Calculated properties

tetragonal copper iron tin sulphide (P-42m); r²SCAN; mean on-site force constant Φii of Cu 64 N/m; mean on-site force constant Φii of Fe 128 N/m; mean on-site force constant Φii of Sn 194 N/m; mean on-site force constant Φii of S 142 N/m
BaAsS2 (P21/c); r2SCAN+rVV10 (remark: has imaginary modes; without LO-TO splitting); top zone-centre optical mode 376 1/cm
rhombohedral Li₇NbO₆ (R3), conduction-band electrons; r2SCAN+SOC (remark: The electrons are so heavy that they may hop rather than move in bands, which the calculation assumes); thermopower at 300 K for a doping level of 1e+18 cm⁻³ -776 μV K⁻¹; thermopower at 300 K for a doping level of 1e+19 cm⁻³ -577 μV K⁻¹; thermopower at 300 K for a doping level of 1e+20 cm⁻³ -380 μV K⁻¹; thermopower at 300 K for a doping level of 1e+21 cm⁻³ -190 μV K⁻¹
orthorhombic Zn₃CrN₄ (Pmn2₁), for T = 600 K; r²SCAN; lattice thermal conductivity κL of an individual 100 nm crystallite along the a axis 5.8 W/mK; b-axis lattice thermal conductivity of a single 100 nm grain 5.3 W/mK; phonon thermal conductivity in the c direction inside one 100 nm grain 6.6 W/mK